Computed values

Calculations on an O atom (bonded to 4 In at 2.07 to 2.32 Å) in amorphous In-Ga-Zn oxide (In:Ga:Zn = 4:1:1) (defect-free, quenched sample 3) with HSE06 on r2SCAN geometries (remark: such values missed their lab check; a learned potential made the glass) yield a ¹⁷O C_Q of -2.85 MHz.
Calculations on wurtzite AlN co-doped with B (16.7% of cation sites) and Gd (16.7% of cation sites) (stress-free, one quasi-random Al32B8Gd8N48 cell) with r2SCAN+rVV10 yield a piezoelectrically stiffened longitudinal sound velocity along the c axis of 8.24 km s⁻¹.
With r2SCAN+rVV10//rev-vdW-DF2, we obtain for Ti(NH)F<sub>2</sub>(ads) → Ti(NH)F(ads) + F(ads) on TiN(100) with mixed N/Ti termination (remark: the same calculation in rev-vdW-DF2 missed its lab check) an activation energy from the adsorbed reactant of 1.86 eV.
Calculations on As on O's site in tetragonal BaTiO3 (P4mm) (on the 1b site with 2 Ti neighbours at a mean 2.05 Å, with the pure elements as reservoirs) with rev-vdW-DF2 with HSE06 band edges (remark: the perfect host is probably unstable at 0 K; not checked against measurements) yield an energy of defect formation with the Fermi level at the gap centre of 6.40 eV and a favoured charge state with the Fermi energy at the middle of the band gap of 3 e.